mBEEF predicts that monoclinic HfVO₄ (space group C2/m) (+2.4% biaxial strain in the (001) plane) has a net magnetic moment μ of 0.17 μB/atom.